diamond cubic silicon [Fd-3m], Al_Si-Fe_i pair, charge 0, spin 3/2, about Cs symmetry, nucleus: Si with 4 Si at 2.32 to 2.35 Å, 4.82 Å from the atom with the most spin by DD-PBE0 on HSE06 geometries -> net spin within the atom's Voronoi cell 0.031 electrons
HfO2 [Pca21], vacancy of Hf, charge -3, spin 1/2, about C1 symmetry, nucleus: Hf with 7 O at 2.00 to 2.27 Å, 2.12 Å from the atom with the most spin by HSE06 hybrid DFT (remark: this charge is never the stable one; the electron may be partly the host's own) -> net spin within the atom's Voronoi cell -0.009 electrons, net s-electron spin within the atom's projector augmented-wave sphere -0.001 electrons, d-projected spin magnetization within the atom's PAW sphere -0.009 electrons
4H-silicon carbide, Va_C-Va_Si pair, 4H polytype, charge 0, spin 1, on the hexagonal site of Si and the quasi-cubic site of C, about Cs symmetry, nucleus: Si with 4 C at 1.83 to 1.91 Å, 1.83 Å from the atom with the most spin, mean of 2 alike, the 2nd highest in isotropic coupling's size of 3 such by DD-PBE0 on HSE06 geometries (remark: the ground state is unsure) -> net spin within the atom's Voronoi cell 0.004 electrons
low quartz (silica), Ag_Si defect, charge -2, spin 1/2, about C2 symmetry, nucleus: Si with 4 O at 1.55 to 1.66 Å, 3.34 Å from the atom with the most spin, mean of 2 alike by HSE06 hybrid DFT -> net spin within the atom's Voronoi cell 0.003 electrons, spin-up minus spin-down p occupation in the atom's PAW sphere 0.001 electrons, d-projected spin magnetization within the atom's PAW sphere 0.002 electrons
beta-silicon nitride, H_i defect, charge 0, spin 1/2, about C3h symmetry, nucleus: Si with 4 N at 1.73 to 1.74 Å, 3.96 Å from the atom with the most spin, mean of 6 alike by HSE06 hybrid DFT (remark: this charge is never the stable one) -> net spin within the atom's Voronoi cell 0.000 electrons